compound  symmetry  system  method  result
orthorhombic Si₅CGe₄  Imm2, no. 44  +1.5% isotropic strain within the (001) plane  DFT-PBEsol  E_strain 4.247 meV/atom; direction-averaged in-plane stress σ_ip (positive for tension) 2.369 GPa
tetragonal ZnSn₃O₄  P4mm, no. 99  at a pressure of 4.5 GPa  HSE06@PBE  calculated E_g^dir 2.244 eV